First-principles data

According to DFT (r2SCAN), CoNiGaSnGe (space group P3m1) has an atomic volume of 15 Å³/atom. At the DFT (r2SCAN) level, TmRhSn (space group P-62m, hexagonal) shows an E<sub>form</sub> of -1.0 eV/atom.